ScNbPd2Sn2 in R3m, (10-11) surface by DFT-r2SCAN (remark: may be polar) → surface energy 1.65 J/m2
Ta₅B₆ (010) in Cmmm by DFT-r2SCAN → surface energy 3.94 J/m2